Calculated properties

According to HSE, Rb3DySc2O6 in No. 193 (remark: 4f moments left out) has a net magnetic moment μ of 0.0 μB/atom.